Calculated properties

Compound & Case & Theory & Zr–O distance to the leaving group [Å] & Imaginary frequency magnitude [cm^-1] & Length of the forming Zr–O bond [Å] & Entering group–reaction centre–leaving group angle [°] \\
\hline
first transition state (TS1) along the pathway by which H$_3$PO$_4$ breaks the Zr–O bond of Zr(OH)$_3$-OZr(OH)$_3$ (a cluster representing ZrO$_2$) in water & 2 further explicit waters, etchant at 1 mol/L, a path on which the metal first binds the new group; at this point: Zr-O forms & B3LYP-D4/C-PCM & 1.951 & 90 & 3.276 & 79 \\